Simulation summary

formula	space group	theory	electronic density of states near the Fermi level (within about 0.2 eV) [states/eV per atom]
TaNb4CN4	P3m1, trigonal	PBEsol	0.308